Calculated properties

PBEsol predicts that triclinic FeCo2NiPd [P1] has a magnetic moment of 1.38 μB/atom.